| crystal | case | theory | remark | result |
|---|---|---|---|---|
| clean (-111) face of ZrO$_{2}$ in the monoclinic phase | C atom (bonded to 3 H and C; 2.1 Å above the adsorbate-free surface's top heavy atom; one of 2 alike) of intact adsorbed GaEt3, coverage 0.75 per nm² | PBEsol ΔSCF on r2SCAN+rVV10 geometries | not checked against measurements | C 1s BE shift from TEGa vapor (reference atom: C bonded to 3 H and C) -1.17 eV |
| fluorinated α-Al2O3(0001), with 10.2 F per nm² | reaction Al(NH2)* + F* + NH3(g) → Al(NH2)2* + HF(g) at a top Al atom (originally bonded to 3 F and 3 O), in a rebuilt form of the surface, 1.37 nm² cell | HSE06-D3(BJ)//r2SCAN+rVV10 | not checked against measurements; the surface has many rebuilt forms, and lower ones may exist | reaction energy for uptake of the ligand 0.06 eV |
| amorphous InGaO_x (In/Ga = 1/2) | O atom (bonded to 1 In and 3 Ga; to 1 In and 2 Ga without the defect; 3.81 Å from the defect) at an O vacancy (charge +2; the missing O was bonded to 3 In and 1 Ga; nearest metals Ga at 2.3 Å, In at 2.3 Å, In at 2.4 Å, In at 2.7 Å and Ga at 2.9 Å) | HSE06 on r2SCAN geometries | such values missed their lab check; a learned potential made the glass; the sign means little, as η is near 1 | C_Q(¹⁷O) 3.18 MHz |
| clean diamond(100) in the symmetric-dimer (2×1) structure | Si atom (in SiH3; bonded to 3 H, and to C of the surface) of reacted SiH4 (split into SiH3 (on C) and H (on C)), coverage 0.99 per nm² | r2SCAN+rVV10 | other products may be lower | r(Si-H) 1.48 Å; Si–C bond length to the surface 1.91 Å; z coordinate relative to the highest non-hydrogen atom of the slab without adsorbate 1.9 Å |